DFT results

r²SCAN gives Ba₄Ti₁₁O₂₆ (P1) a first-neighbor distance r(Ti–O) of 1.69 Å and a first-neighbor distance r(Ba–O) of 2.62 Å.
r²SCAN predicts that Sc₅Pt₄Si₆ (Immm) has a nearest-neighbour spacing d(Si–Si) of 2.34 Å, a first-neighbor distance r(Pt–Si) of 2.40 Å and a first-neighbor distance r(Sc–Si) of 2.70 Å.
r²SCAN+U gives SrAg₂NpCl₈ (P-1) a first-neighbor distance r(Ag–Cl) of 2.49 Å, a first-neighbor distance r(Np–Cl) of 2.60 Å and a first-neighbor distance r(Sr–Cl) of 2.85 Å.
r²SCAN predicts that FePdPt (C2/c) has a first-neighbor distance r(Fe–Pt) of 2.66 Å and a first-neighbor distance r(Fe–Pd) of 2.67 Å.